Computed values

## free sheet of graphene, one impact of a neutral 25 eV Kr atom, incident along the normal, on a line that passes 1.10 Å from C at the top and 1.11 Å from C at the top, slab at 0 K, at the moment of the greatest force on the projectile
RPBE on r2SCAN geometries results
remark: not checked against measurements; one trajectory, not a mean
potential energy (relative to the slab at rest and the projectile far away): 11.66 eV

## Si(111), with one H on each top Si atom, after 7.8 exchanges per nm² of H for F, one impact of a neutral 25 eV Ar atom, incident along the normal, on a line that passes 1.72 Å from F 1.6 Å above the top and 1.72 Å from Si at the top, slab at 0 K, at the moment of the greatest force on the projectile
DFT (r2SCAN) results
remark: not checked against measurements; one trajectory, not a mean
potential energy (relative to the slab at rest and the projectile far away): 14.05 eV

## pristine (-111) facet of m-HfO2, one impact of a neutral 25 eV Ar atom, angle of incidence 30° (normal = 0°), 0.55 Å from Hf 1.2 Å below the top and 1.68 Å from O 0.6 Å below the top, 0 K, frame of highest force on the projectile
r2SCAN+rVV10 on r2SCAN geometries results
remark: not checked against measurements; one trajectory, not a mean
potential energy (relative to the slab at rest and the projectile far away): 18.82 eV

## Si-CH3-capped amorphous SiO2 with 4.1 groups per nm², one impact of a neutral 50 eV Ar atom, incident along the normal, on a line that passes 0.98 Å from H 1.2 Å above the top and 1.54 Å from H 1.4 Å above the top, slab at 0 K, at the moment of the greatest force on the projectile
PBEsol on r2SCAN geometries results
remark: not checked against measurements; one trajectory, not a mean; a learned potential made the glass
potential energy (relative to the slab at rest and the projectile far away): 9.79 eV

## clean (110)-oriented copper surface, one impact of a neutral 25 eV Ar atom, 0 K slab, normal-incidence trajectory whose line lies 1.25 Å from one Cu at the top and 1.01 Å from another Cu 1.1 Å under the top, taken at the projectile's force maximum
PBEsol on r2SCAN geometries results
remark: not checked against measurements; one trajectory, not a mean
potential energy (relative to the slab at rest and the projectile far away): 11.97 eV

## single-layer WSe2 nanosheet, one impact of a neutral 25 eV Kr atom, incident along the normal, aimed at a point 0.1 Å from the highest W atom, on a line that passes 1.84 Å from Se at the top and 1.87 Å from Se at the top, slab at 0 K, at the moment of the greatest force on the projectile
PBEsol on r2SCAN geometries results
remark: not checked against measurements; one trajectory, not a mean
potential energy (relative to the slab at rest and the projectile far away): 13.41 eV

## Mo(110), with half a layer of O in threefold hollows (2×1), one impact of a neutral 25 eV Kr atom, incident along the normal, on a line that passes 0.97 Å from Mo 0.1 Å below the top and 1.70 Å from Mo at the top, slab at 0 K, at the moment of the greatest force on the projectile
r2SCAN+rVV10 on r2SCAN geometries results
remark: not checked against measurements; one trajectory, not a mean
potential energy (relative to the slab at rest and the projectile far away): 12.15 eV

## rearranged form of amorphous Si3N4 with F and NH, one impact of a neutral 35 eV Ar atom, incident along the normal, aimed at a point 0.1 Å from the middle of the widest gap between the top atoms, on a line that passes 0.24 Å from H 1.7 Å below the top and 0.37 Å from N 2.5 Å below the top, slab at 0 K, at the moment of the greatest force on the projectile
r2SCAN+rVV10 on r2SCAN geometries results
remark: not checked against measurements; one trajectory, not a mean; a learned potential made the glass
potential energy (relative to the slab at rest and the projectile far away): 10.92 eV

## pristine GaN(10-10), one impact of a neutral 15 eV Ar atom, perpendicular impact, aimed 1.79 Å laterally from a surface N at the very top and 1.80 Å from a Ga atom 0.3 Å beneath the top, 0 K slab, at the instant of greatest force on the projectile
r2SCAN+rVV10 on r2SCAN geometries results
remark: not checked against measurements; one trajectory, not a mean
potential energy (relative to the slab at rest and the projectile far away): 9.84 eV

## pristine TiN(100), one impact of a neutral 50 eV Ar atom, incident at 55° from the normal, on a line that passes 1.00 Å from N at the top and 0.68 Å from Ti 0.2 Å below the top, slab at 0 K, at the moment of the greatest force on the projectile
DFT (r2SCAN) results
remark: not checked against measurements; one trajectory, not a mean
potential energy (relative to the slab at rest and the projectile far away): 18.27 eV

## slab of Si0.5Ge0.5(100)-(2×1) with one Cl at each end of every surface dimer, one impact of a neutral 25 eV Xe atom, vertical incidence, aimed 0.1 Å from the highest Si, line passing 0.64 Å from an Cl at z = +1.9 Å and 0.10 Å from an Si at z = 0 (z up from the top), slab 0 K, at the projectile's peak force
DFT (r2SCAN) results
remark: not checked against measurements; one trajectory, not a mean
potential energy (relative to the slab at rest and the projectile far away): 6.74 eV

## α-Al2O3(0001) hydroxylated to 15.3 bridging OH per nm², one impact of a neutral 25 eV Ar atom, normal incidence, aimed 0.1 Å from the highest Al atom, on a line passing 1.63 Å from H 0.8 Å above the top and 1.67 Å from H 0.8 Å above the top, slab at 0 K, at the moment of greatest force on the projectile
DFT (r2SCAN) results
remark: not checked against measurements; one trajectory, not a mean
potential energy (relative to the slab at rest and the projectile far away): 14.31 eV

## bare amorphous InGaZnO4, one impact of a neutral 25 eV Ar atom, incident along the normal, on a line that passes 1.57 Å from Ga 1.9 Å below the top and 1.76 Å from O 2.2 Å below the top, slab at 0 K, at the moment of the greatest force on the projectile
r2SCAN+rVV10 on r2SCAN geometries results
remark: not checked against measurements; one trajectory, not a mean; a learned potential made the glass
potential energy (relative to the slab at rest and the projectile far away): 4.93 eV

## single-layer MoS2 nanosheet, one impact of a neutral 25 eV O atom, normal incidence, aim line 1.44 Å off one topmost S and 1.89 Å off a second topmost S, 0 K, frame of greatest force on the projectile
PBEsol on r2SCAN geometries results
remark: not checked against measurements; one trajectory, not a mean
potential energy (relative to the slab at rest and the projectile far away): 3.00 eV

## pristine MgO(100), one impact of a neutral 15 eV Ar atom, incident along the normal, aimed at a point 0.1 Å from the middle of the widest gap between the top atoms, on a line that passes 1.40 Å from O at the top and 1.45 Å from Mg at the top, slab at 0 K, at the moment of the greatest force on the projectile
RPBE on r2SCAN geometries results
remark: not checked against measurements; one trajectory, not a mean
potential energy (relative to the slab at rest and the projectile far away): 8.89 eV

## clean Ge(100) (p(2×2), buckled dimers), one impact of a neutral 50 eV Ar atom, impinging along the normal, 0.1 Å off the middle of the widest gap between top atoms, lateral distances 1.88 Å to Ge sitting 1.6 Å below the top and 0.26 Å to Ge sitting 3.0 Å below the top, 0 K slab, when the force on the projectile peaks
PBEsol on r2SCAN geometries results
remark: not checked against measurements; one trajectory, not a mean
potential energy (relative to the slab at rest and the projectile far away): 31.71 eV

## clean (110)-oriented tungsten surface, one impact of a neutral 25 eV Ne atom, arriving at 90° to the surface plane, directed at a point 0.1 Å from the highest tungsten atom, line of approach 0.10 Å from top W and 1.48 Å from W 2.1 Å down from the top, target at 0 K, as the force on the impinging particle reaches its maximum
PBEsol on r2SCAN geometries results
remark: not checked against measurements; one trajectory, not a mean
potential energy (relative to the slab at rest and the projectile far away): 22.15 eV